GAM run on Ca3ScNSb2 (Immm) finished: volume = 25.3 Å³ per atom
PBEsol run on ordered Cd0.4Zn0.6Se (R3m) finished: volume = 24.6 Å³ per atom